trigonal ordered Sn$_{0.5}$Ge$_{1.5}$C(11$\bar{2}$0) surface (P3m1), film 3.6 angstroms in thickness by PBEsol => electron affinity (EA) 4.5 eV
orthorhombic GaAlS$_{3}$ (Cmc2$_{1}$), two-dimensional crystal, 2-layer by HSEsol => electron affinity (EA) 3.6 eV
orthorhombic CrSCl (Pmmn), two-dimensional crystal, 2-layer by HSE06 => electron affinity (EA) 5.6 eV
MgHgTe2 (I-42d), (110) surface, 6.8 Å film by r2SCAN+D3(BJ) => electron affinity (EA) 3.6 eV
SnPt2O6, sheet by HSE06 => electron affinity (EA) 4.7 eV
rhombohedral BaVF$_{6}$(11$\bar{2}$0) surface (R$\bar{3}$m), film 7.4 angstroms in thickness by r2SCAN+rVV10 => electron affinity (EA) 5.6 eV
AlBN2 (P-4m2), (100) surface, 12.6 Å film by PBEsol => electron affinity (EA) 3.5 eV
hexagonal ScSb(11$\bar{2}$0) surface (P6$_{3}$/mmc), film 6.1 angstroms in thickness by mBEEF => electron affinity (EA) 4.3 eV
cubic FeSeS(0 0 1) surface (P2$_{1}$3), film 13.8 angstroms in thickness by TASK => electron affinity (EA) 3.7 eV
monoclinic Ga$_{3}$NPSb(0 1 0) surface (Cm), film 3.7 angstroms in thickness by r²SCAN => electron affinity (EA) 3.6 eV
La2FeAlO6 (I4/m), (100) surface, 5.4 Å film by r²SCAN (remark: not the ground state) => electron affinity (EA) 3.5 eV
tetragonal TiMoVO$_{6}$(1 0 0) surface (P4$_{2}$nm), film 9.4 angstroms in thickness by HISS (remark: doubtful: this k-mesh is coarse for a metal) => electron affinity (EA) 5.4 eV
rhombohedral Bi$_{2}$Se$_{2}$Te (R3m), two-dimensional crystal, thickness 1 layer by HISS (remark: doubtful) => electron affinity (EA) 4.4 eV
Ga$_{6}$Se$_{5}$S, two-dimensional crystal by PBEsol+D3(BJ) (remark: doubtful) => electron affinity (EA) 3.7 eV
trigonal Mg$_{2}$SeI$_{2}$ (P$\bar{3}$m1), two-dimensional crystal, thickness 1 layer by r²SCAN => electron affinity (EA) 3.2 eV
trigonal Mg$_{2}$Al$_{2}$Se$_{5}$ (P$\bar{3}$m1), two-dimensional crystal, 2-layer by r2SCAN+D3(BJ) => electron affinity (EA) 3.2 eV